1. CaNi4GeP2 (P4/mmm): DFT-LDA formation energy per atom -0.68 eV atom⁻¹
2. trigonal SnGe5 (P3m1), under 6 GPa: GFN1-xTB (tight binding) lowest zone-centre optic mode frequency (negative when imaginary) 24.22 cm⁻¹
3. tetragonal Ru6NbTi (P4/mmm): vdW-DF-C09 V/N 14.1 Å³ per atom
4. monoclinic NaC2S2 (C2/m): DFT (PBEsol) S-site bond distance averaged over the first neighbor shell 1.660 Å